First-principles data

CCCHCHCC on the mixed silicon/titanium-terminated Ti<sub>5</sub>Si<sub>3</sub> (0001) surface was studied in rev-vdW-DF2 (remark: this method missed its lab check; the program warned about an electronic state), where its formation energy (against CH4(g) and H2(g)) equals 6.47 eV.
An In atom (bonded to 5 O; 3.64 Å from the defect) at an O vacancy (charge +2; the missing O was bonded to 3 In; nearest metals In at 1.9 Å, In at 2.1 Å, In at 3.0 Å, In at 3.6 Å and In at 3.7 Å) in amorphous In-Zn oxide (In:Zn = 5:1) was studied in r2SCAN (remark: not checked against measurements; a learned potential made the glass; includes a lasting rearrangement of the glass; without the cell's charged background, about 0.2 eV higher per unit of positive charge; with the core hole its sign may differ), where its initial-state In 1s binding-energy shift (relative to its element's mean in the defect-free film) equals 0.46 eV and its initial-state In 1s binding-energy shift (relative to the same atom without the defect) equals 0.13 eV.